1. amorphous InGaZnO_x (In/Ga/Zn molar ratio 2/1/3), In atom (bonded to 5 O; 3.37 Å from the defect) at interstitial H (charge +1; as a hydroxyl; nearest metals Zn at 2.3 Å, Zn at 2.5 Å, Zn at 2.5 Å, Zn at 2.6 Å and Ga at 2.8 Å): LAK on r2SCAN geometries (remark: such values missed their lab check, which had only other elements; a learned potential made the glass) QCC C_Q for In-115 228 MHz
2. gas-phase dissociative ionization e⁻ + BMe2(OPh) → BMe2 + OPh⁺ + 2 e⁻: PBE0-D3(BJ)//ωB97X-D3(BJ) (remark: not checked against measurements) thermodynamic threshold (T = 0 K) 13.57 eV
3. clean Si0.5Ge0.5(100)-p(2×2) with buckled dimers, etch step SF6(g) → 2 F (each on 1 Si) + SF4 (on 1 Ge), where the SF4 is held only through its F, with no bond from its S to the surface (SF6 breaking its S-F bond), 1.22 nm² surface cell: transition-state theory on RPBE//r2SCAN+rVV10 (remark: not checked against measurements; one random arrangement of the alloy) log10 of the reaction rate per free site in s⁻¹ from the gas phase at 1 Torr and 25 °C -5.6, log10 of the reaction rate per free site in s⁻¹ from the gas phase at 1 Torr and 250 °C -1.8, log10 of the reaction rate per free site in s⁻¹ from the gas phase at 1 Torr and 600 °C 0.4
4. gas-phase reaction Ru(cyclo[CHCHCHCHN])(EtCp) + Si(CH3)(OSiH3)3 → Ru(cyclo[CHCHCHCHN])(CH3) + Si(OSiH3)3(cyclo[C(CH2CH3)CHCHCHCH]), second reactant: a molecular model of a methyl; surface modeled: a low-k organosilicate: transition-state theory with Eckart tunneling on ωB97M-V//ωB97X-D3(BJ) (remark: not checked against measurements) log10 of the per-collision reaction probability at 100 °C in the high-pressure limit -51.2, log10 of the per-collision reaction probability at 200 °C in the high-pressure limit -42.1, log10 of the per-collision reaction probability at 300 °C in the high-pressure limit -36.1, log10 of the per-collision reaction probability at 400 °C in the high-pressure limit -31.9
5. amorphous Ti35Al15N50 with one added Sb atom, starting positions at the largest voids, after relaxation, mean over sites: r²SCAN (remark: this method missed its lab check; a learned potential made the glass; other atoms move most in some hops; single hops understate the barrier to diffusion) minimum single-hop barrier 2.60 eV, solution energy at the transition state of the lowest-barrier hop (bulk Sb reference) 4.31 eV
6. aqueous-phase reaction of HF2⁻ with SiH(SiH3)2-SiH3 (Si cluster model) that breaks the Si-Si bond, 1 M etchant, 2 more waters treated explicitly, associative channel: LC-ωPBE-D3(BJ)/SMD//B3LYP-D4 (remark: this method missed its lab check) Gibbs free energy of the reactant complex relative to the separated reactants at 25 °C 30.3 kJ mol⁻¹, activation free energy from the separated reactants to the first transition state (Si–F bond formation) at 25 °C 78.3 kJ mol⁻¹, free-energy difference at 25 °C (first intermediate, an adduct, minus separated reactants) 75.8 kJ mol⁻¹, relative Gibbs energy of TS2 (Si-Si cleavage, 25 °C, separated reactants = 0) 120.7 kJ mol⁻¹, Gibbs free energy of the second intermediate (bond cleaved, new group on the central atom) relative to the separated reactants at 25 °C 119.0 kJ mol⁻¹, ΔG(separated reactants → H-transfer TS3) at 25 °C 118.4 kJ mol⁻¹
7. Br-Si(100) surface (2×1, 1 Br on each dimer atom), etch step (*Si)2(*SiBr)SiBr + NH3(g) → (*Si)2(*SiBr)Si(NH2) + HBr(g) (NH3 replacing Br), 1.18 nm² surface cell: transition-state theory on r2SCAN+rVV10 (remark: this method missed its lab check on barriers; the products lie above the transition state) log10 of the reaction rate per free site in s⁻¹ from the gas phase at 1 Torr and 25 °C -0.6, log10 of the reaction rate per free site in s⁻¹ from the gas phase at 1 Torr and 250 °C 0.7, log10 of the reaction rate per free site in s⁻¹ from the gas phase at 1 Torr and 600 °C 1.5, log10 of the elementary-step rate constant in s⁻¹ from the adsorbed state at T = 25 °C 5.0, log10 of the elementary-step rate constant in s⁻¹ from the adsorbed state at T = 250 °C 7.2
8. α-quartz SiO2(10-10) with 7.6 vicinal silanols per nm², after adsorbing 3.1 HCl per nm², 1.31 nm² surface cell: r2SCAN+rVV10 (remark: from a provisional projection) average ICOHP of the Cl-H bonds for added Cl coordinated to 1 H -7.35 eV, mean chlorine–hydrogen bond order (ICOBI) for added chlorine bound to 1 H 0.78
9. F-43m ZnSe with [Cl_Se] = 1.4×10²¹ cm⁻³ (6.25% of Se sites), neutral dopants in a periodic supercell, undoped r2SCAN lattice parameters, without SOC: r²SCAN (remark: the same calculation in HSE06 missed its lab check) calculated change in the gap between the host-like VBM and CBM on doping -0.042 eV
10. WN (Pm-3m), He bound to the W vacancy, He coordinated by 4 N, vacancy formation energy included, He referenced to He gas and removed W to elemental W: PBEsol on rescaled r2SCAN geometries (remark: not checked against measurements) solution energy E_sol excluding zero-point energy 5.74 eV, solution energy including r2SCAN zero-point energy 5.85 eV
11. a-Ga2O3, Ga atom (neighbours O at 1.86, 1.88, 1.91, 2.02 and 2.06 Å; nearest metal Ga at 2.90 Å; 4.49 Å from the defect) at an O vacancy with one H 2.9 Å away (charge 0; as H on metal; the missing O was bonded to 3 Ga; the metals nearest to the vacant site are Ga at 1.4 Å, Ga at 1.8 Å, Ga at 2.6 Å, Ga at 3.4 Å and Ga at 3.5 Å): HSE06 on r2SCAN geometries (remark: not checked against measurements; a learned potential made the glass; this method's Ga and In couplings were 30 to 70% too small in two measured radicals; the isotropic part lacks core polarization; this form is never the stable one in HSE06) A_iso(⁶⁹Ga) 31.7 MHz, smallest-magnitude principal value of the ⁶⁹Ga hyperfine tensor 28.1 MHz, ⁶⁹Ga HFC tensor principal value of intermediate magnitude 28.8 MHz, largest-magnitude principal value of the ⁶⁹Ga hyperfine tensor 38.1 MHz
12. Al(CH3)3 adsorbed on Al/Rh-terminated RhAl(110) precovered with 7.9 CH3 per nm², 1.01 nm² cell: RPBE//rev-vdW-DF2 (remark: the same calculation in rev-vdW-DF2 missed its lab check on clean surfaces; an adsorbed state may be short-lived; it binds differently on the clean surface) ΔΔE_ads vs. clean surface (positive = weaker binding) 0.59 eV
13. amorphous InGaZnO_x (In/Ga/Zn molar ratio 1/2/1), H atom (neighbours In at 1.79 Å (which has 5 O), Ga at 2.02 Å (5 O), Zn at 2.04 Å (4 O); nearest O at 2.37 and 2.41 Å) at an O vacancy with one H 3.8 Å away (charge 0; as H on metal; the missing O was bonded to 1 In and 2 Ga; the metals nearest to the vacant site are In at 1.5 Å, Ga at 1.8 Å, Zn at 2.3 Å, Ga at 2.8 Å and Zn at 3.7 Å): HSE06 on r2SCAN geometries (remark: a learned potential made the glass; this form is never the stable one in HSE06) s-like net spin within the atom's PAW radius 0.005 electrons
14. reaction AlH3(N(CH3)3)* → AlH3* + N(CH3)3* on Al/Ir-terminated IrAl(110) precovered with 2.9 PF3 per nm², surface cell area 1.02 nm²: harmonic transition-state theory on r2SCAN+rVV10//rev-vdW-DF2 (remark: the same calculation in rev-vdW-DF2 missed its lab check on clean surfaces' barriers; only an estimate, as no saddle converged; may be too fast, as any rise to the separated fragments isn't counted) log10 of the reactive sticking coefficient at 300 °C, neglecting site blocking by the layer 0.0
15. gas-phase dissociative electron attachment e⁻ + CoCp(C2Me2) → Co(C2Me2)⁻ + Cp, C2Me2: 2-butyne: PBE0-D3(BJ)//ωB97X-D3(BJ) (remark: not checked against measurements; a ground state's spin is unsure) thermodynamic threshold (T = 0 K) 3.43 eV
16. half-OH, half-H terminated Ge(100)-(2×1) surface (one of each per dimer, every OH on the same side of the row) with Cl in place of 2.3 OH per nm², 1.28 nm² surface cell: HSE06//r2SCAN+rVV10 (remark: r2SCAN+rVV10 missed its lab check on level shifts) valence band edge of the top half of the slab, referenced to the vacuum level -5.97 eV, vacuum-referenced CBM projected on the upper half of the slab -4.20 eV
17. β-Si3N4 (0001) slab with 6.0 surface NH2 and 6.0 surface NH per square nanometer, etch step (*N)SiF3 + HF(g) → *NH + SiF4(g) (HF breaking the last Si-N back bond; once the site has reacted with 2 HF; the site also has a dative bond), 1.50 nm² surface cell: RPBE//r2SCAN+rVV10 (remark: r2SCAN+rVV10 missed its lab check on barriers; a higher saddle may lie on the way; other bonds change too; the reference surface relaxed to a lower form; the saddle covers only a later part of the step) Ea from the adsorbed state 1.01 eV, ETS relative to the separated reactants 0.44 eV, overall barrier including desorption (largest rise from any state to a later one) 1.01 eV
18. polar orthorhombic Hf0.75Zr0.25O2 (space group 29) with cation-site Ca at 3.12% and compensating O vacancies on 1.56% of the O sublattice, zero external stress, one Hf23Zr8CaO63 SQS supercell, one domain, index 1 for the long axis and 3 for the polar axis, pointing along P relative to fluorite: PBEsol (remark: not checked against measurements) piezoelectric tensor element e33 -1.27 C/m2, piezoelectric tensor element e31 -1.28 C/m2, piezoelectric tensor element e32 -1.46 C/m2, piezoelectric tensor element e15 -0.19 C/m2, piezoelectric tensor element e24 0.65 C/m2
19. bare Cu(100), O atom (in OH; bonded to H, and to 4 Cu of the surface) of the adsorbed product of the step H2O → OH* + H* (H2O dissociates at a bond to H), coverage 0.99 per nm²: r2SCAN+rVV10 (remark: the product may have lower forms) r(O-H) 0.97 angstrom, shortest O(adsorbate)–Cu(surface) bond length 2.13 angstrom, longest O–Cu bond length to the surface 2.14 angstrom, z − z(top heavy atom of the adsorbate-free surface) 1.1 angstrom
20. CHC adsorbed on Al/Co-terminated CoAl(110) precovered with 6.6 O per nm², 0.91 nm² cell: rev-vdW-DF2 shortest C–Co bond length between adsorbate and surface 1.80 angstrom, shortest C–Al bond length between adsorbate and surface 2.16 angstrom, internal C-C bond length of the adsorbate 1.34 angstrom, C–H bond distance in the adsorbate 1.09 angstrom
21. reaction hfac* → CHC(CF3)O* + CF3CO* on Ir(100), hfac: hexafluoroacetylacetonate: optB88-vdW//rev-vdW-DF2 (remark: not checked against measurements) reaction energy with each species adsorbed separately -0.58 eV
22. tetragonal TiSrO3 (I4/mcm), substitutional osmium impurity at the titanium site, charge 0, spin 1, about C1 symmetry, nucleus: O with 1 Os at 1.94 Å, 1 Ti at 2.00 Å and 3 Sr at 2.68 to 2.78 Å, 1.94 Å from the atom with the most spin: r2SCAN on HSE06 geometries (remark: some of the distortion may be the host's own; in a test radical the isotropic part was over 25% off the all-electron value) a_iso(¹⁷O) -9.25 MHz, ¹⁷O anisotropic hfi parameter (A∥ − a)/2 5.79 MHz
23. Al2O3 (amorphous, initially bare) after 2-for-1 substitution of Br for O at 0.9 O sites per square nanometer, 1.11 nm² surface cell: r2SCAN+rVV10 (remark: a rebuilt layer, which a real surface needn't reach; one patch of a glass that a learned potential made) Q_Bader (mean, before modification) of surface Al that ends up bonded to 1 added Br 2.57 e, average Bader charge on surface Al atoms with 1 added Br, after surface modification 2.55 e, mean d(Al–O) of intact back bonds, pre-modification, surface Al receiving 1 added Br 1.790 angstrom, mean bond distance from surface Al carrying 1 added Br to its back-bonded O neighbors, intact bonds, after modification 1.796 angstrom
24. bare Cu2O(111), surface Cu atom (bonded to O, and to O of the adsorbate; 0.6 Å below the adsorbate-free surface's top heavy atom) beside intact adsorbed iPrOH, coverage 0.81 per nm²: PBEsol ΔSCF on r2SCAN+rVV10 geometries (remark: its lab check passed, but had no case like this; another termination may be more stable; the surface is metastable, as it has a lower form; includes a rearrangement of the slab; its calibration, in a metal, may not carry over; less sure for a transition metal in a compound) binding energy Eb of the copper 2p3/2 level with respect to the vacuum level of the surface without adsorbates (calibrated to one measured line) 937.67 eV
25. reaction Ti(N(CH3)2)4* → Ti(CH3NCH2)(N(CH3)2)3* + H* on Si-terminated C54-TiSi2(111) precovered with 8.8 Cl per nm², surface cell area 1.82 nm²: harmonic transition-state theory on rev-vdW-DF2 (remark: this method missed its lab check on clean surfaces' barriers; the layer has a lower arrangement that the search missed; the surface itself rearranges; the layer rearranges into a higher form than its reference, and a lower one may exist; may include a further rebuilding of the surface; may be too fast, as any rise to the separated fragments isn't counted) log10 of the reactive sticking coefficient at 300 °C, neglecting site blocking by the layer -16.9
26. Ag (Fm-3m), suspended (111)-oriented film, 1.19 nm in thickness,, 5 atomic layers thick, top surface covered by an ordered oxygen overlayer at 6.9 atoms nm⁻²: PBEsol on rescaled r2SCAN geometries (remark: not checked against measurements) energy of adsorption per oxygen atom from 1/2 O2, negative when bound, neglecting zero-point vibrations -0.09 eV
27. bare anatase TiO2(101), C atom (bonded to H and 2 C) of intact adsorbed acetylacetone (enol), coverage 0.86 per nm²: PBEsol ΔSCF on r2SCAN+rVV10 geometries binding energy Eb of the carbon 1s level with respect to the vacuum level of the surface without adsorbates (calibrated to one measured line) 290.45 eV
28. Ta (Im-3m), vanadium–vacancy pair moving on the tantalum sublattice, path: the lowest for long-range travel: PBEsol migration barrier 0.97 eV
29. O vacancy near the interface of SiO2 on the (0001) and (000-1) faces of 4H-SiC, 5.2 Å into the amorphous SiO2 from interface 1, the Si face, (0001), of 4H-SiC against SiO2, total charge 0, reaction: Si-Si + NH3 → Si-NH2 + H-Si: r²SCAN (remark: one path at one site in one model; an end point may not be fully relaxed; more than one step, with one saddle converged; the path dips below its start; the reactants have a lower arrangement; not checked against measurements) activation barrier in the forward direction 0.76 eV
30. pristine (010) facet of Pnma NiSi (smallest lattice constant b), C atom (bonded to 3 F, and to Si of the surface) of intact adsorbed CF3, areal coverage of 0.89 per square nanometer: PBEsol ΔSCF on r2SCAN+rVV10 geometries (remark: not checked against measurements; the thin slab distorts; the surface is metastable, as it has a lower form; at best metastable, as a reacted form is lower) XPS chemical shift of C 1s vs. C bonded to 4 H in CH4(g) (adsorbate-free surface work function added) 3.99 eV
31. SiH2(NHtBu)2 adsorbed on W(110), with half a layer of O in threefold hollows (2×1), molecular adsorption, coverage 0.59 nm⁻²: vdW-DF2 (remark: at best metastable, as a reacted form is lower in r2SCAN+rVV10) shortest bond from adsorbate H to surface W 2.01 angstrom
32. perovskite (CaTiO3)_8 containing 2 Ca-site Ba and 2 Ti-site Hf, single SQS, unstressed, space group Cc (No. 9): PBEsol (remark: not checked against measurements) lowest optical phonon frequency ω(Γ) for the 40-atom cell with no LO-TO correction 77 1/cm, highest long-wavelength optical phonon frequency (40-atom cell, no longitudinal-transverse splitting) 817 1/cm